Calculated properties

- ordered WS$_{1.25}$Se$_{0.75}$ (P3m1, trigonal), -1% isotropic strain within the (0001) plane: PBE0 calculated VBM–CBM gap 1.7 eV
- Ru (Fm-3m): SevenNet-l3i5 (machine-learned potential) modulus of rigidity (Hill average) 91.82 GPa, Young's modulus (Voigt–Reuss–Hill average) 251.3 GPa, elastic stiffness constant C$_{11}$ 393.6 GPa, elastic stiffness constant C$_{12}$ 281.0 GPa, elastic stiffness constant C$_{44}$ 127.4 GPa, ν$_H$ 0.368 [measured: Ru (P63/mmc): Young's modulus = 414 GPa (annealed); Ru (hcp, P63/mmc): shear modulus = 173 GPa (298 K, annealed), Poisson's ratio = 0.25 (298 K, annealed)]